Compound	Space group	Case	Functional	Result	observed
MnCo₂Rh₆	No. 162	-	r2SCAN	ρ 11.08 g/cc; ΔE vs. competing phases 85 meV/atom; cohesive energy 5.07 eV per atom; Fermi-level density of states 1.03 per eV per atom	-
Cu₃PSe₂S₂	No. 113	-	r2SCAN	ρ 4.91 g/cc; ΔE vs. competing phases 18 meV/atom; cohesive energy 3.53 eV per atom	-
iron oxyfluoride	No. 62	-	r2SCAN+U	ρ 4.18 g/cc; ΔE vs. competing phases 19 meV/atom	FeOF (rutile, P42/mnm): density = 4.58 g/cm³ (X-ray density, X-ray cell)
Ti₇TaC₈	No. 225	-	r2SCAN	ρ 6.19 g/cc; ΔE vs. competing phases -2 meV/atom; cohesive energy 7.32 eV per atom; Fermi-level density of states 0.17 per eV per atom	-
LiZn2AlS4	Pmn21	-	r2SCAN	ρ 3.09 g/cc; ΔE vs. competing phases 5 meV/atom; cohesive energy 3.71 eV per atom	-
ZrSn₂O₆	No. 162	-	r2SCAN	ρ 6.41 g/cc; ΔE vs. competing phases 99 meV/atom; cohesive energy 5.64 eV per atom	-
Ni₃Pd₂Ga₁₀	No. 166	-	r2SCAN	ρ 7.61 g/cc; ΔE vs. competing phases 35 meV/atom; cohesive energy 3.73 eV per atom; Fermi-level density of states 0.37 per eV per atom	-
Ni₅Pt₃	No. 156	-	PBEsol	ρ 14.74 g/cc; ΔE vs. competing phases 52 meV/atom; Fermi-level density of states 1.61 per eV per atom	-
SrY₂Al₈C₈	No. 10	-	r2SCAN	ρ 3.61 g/cc; ΔE vs. competing phases 73 meV/atom; cohesive energy 5.55 eV per atom	-
Mg₂HgS₃	No. 36	-	r2SCAN+rVV10	ρ 4.08 g/cc; ΔE vs. competing phases 53 meV/atom; cohesive energy 3.43 eV per atom	-
Fe3Pd4	C2/m	-	r2SCAN	ρ 10.09 g/cc; ΔE vs. competing phases 35 meV/atom; cohesive energy 4.45 eV per atom; Fermi-level density of states 0.53 per eV per atom	-
SmNiAsO	P4/nmm	-	r2SCAN	ρ 7.70 g/cc; ΔE vs. competing phases -28 meV/atom; Fermi-level density of states 0.35 per eV per atom	-
CsRbSn₂I₄Br₂	No. 4	-	r2SCAN+rVV10	ρ 4.42 g/cc; cohesive energy 2.86 eV per atom	-
rock-salt scandium nitride	-	-	r2SCAN+rVV10	ρ 4.33 g/cc; ΔE vs. competing phases -289 meV/atom; cohesive energy 6.76 eV per atom	density = 4.21 g/cm³ (cubic, theoretical (fully dense) density), cohesive energy = 6.7 eV per atom (rock-salt)
NaY₄S₅	No. 71	non-spin-polarized	r2SCAN	ρ 4.20 g/cc; cohesive energy 5.45 eV per atom; Fermi-level density of states 0.304 per eV per atom	-
Pt₈GaAs	No. 83	-	r2SCAN+rVV10	ρ 18.51 g/cc; ΔE vs. competing phases 178 meV/atom; cohesive energy 5.61 eV per atom; Fermi-level density of states 1.05 per eV per atom	-
Ba3SiO	Pnma	-	r2SCAN	ρ 4.90 g/cc; ΔE vs. competing phases -28 meV/atom; cohesive energy 4.13 eV per atom	-
Ce₉Cu₂O₂₀	No. 88	-	r2SCAN+U	ρ 6.97 g/cc; ΔE vs. competing phases 40 meV/atom	-
Ta₂Se	No. 129	-	r2SCAN+rVV10	ρ 12.94 g/cc; cohesive energy 7.00 eV per atom; Fermi-level density of states 0.621 per eV per atom	-
Mg₂TaN₃	No. 12	-	r2SCAN	ρ 7.23 g/cc; ΔE vs. competing phases -84 meV/atom; cohesive energy 5.61 eV per atom	-
CsAg₂VSeS₃	No. 33	-	r2SCAN+rVV10	ρ 4.46 g/cc; ΔE vs. competing phases 25 meV/atom; cohesive energy 3.79 eV per atom	-
Rb2Mo3Tc3Sb3Se3	Pm	no spin	r2SCAN+rVV10	ρ 6.33 g/cc; cohesive energy 4.48 eV per atom	-
Sc₉Co₄Ga₂Ge	No. 123	-	r2SCAN	ρ 4.94 g/cc; ΔE vs. competing phases 67 meV/atom; cohesive energy 4.49 eV per atom; Fermi-level density of states 0.43 per eV per atom	-
Tl2ReTc3O16	P-1	-	r2SCAN+rVV10	ρ 5.32 g/cc; ΔE vs. competing phases 21 meV/atom; cohesive energy 4.96 eV per atom	-
Ac₄Co₃GaO₁₂	No. 2	-	r2SCAN+U	ρ 9.07 g/cc; ΔE vs. competing phases 20 meV/atom	-
Mg₂Ni₂Ta₂O₉	No. 165	-	r2SCAN+U	ρ 6.97 g/cc; ΔE vs. competing phases 20 meV/atom	-
LiScSe₂	No. 166	-	r2SCAN+rVV10	ρ 4.28 g/cc; ΔE vs. competing phases -71 meV/atom; cohesive energy 4.64 eV per atom	-
Ba₂₀O₁₉(O₂)	No. 87	-	r2SCAN	ρ 5.93 g/cc; ΔE vs. competing phases 8 meV/atom; cohesive energy 5.15 eV per atom	-
Mg3Si4O11	Pmma	-	r2SCAN	ρ 2.83 g/cc; cohesive energy 6.04 eV per atom	-
Re₄TcC₃	No. 194	-	r2SCAN	ρ 16.43 g/cc; ΔE vs. competing phases 45 meV/atom; cohesive energy 7.44 eV per atom; Fermi-level density of states 0.31 per eV per atom	-
Ni₂Pd₃Pt₅	No. 123	-	r2SCAN	ρ 16.36 g/cc; ΔE vs. competing phases 34 meV/atom; cohesive energy 5.07 eV per atom; Fermi-level density of states 1.07 per eV per atom	-
RbTe2Se	R3m	-	r2SCAN+rVV10	ρ 4.95 g/cc; ΔE vs. competing phases 240 meV/atom; cohesive energy 2.52 eV per atom; Fermi-level density of states 0.67 per eV per atom	-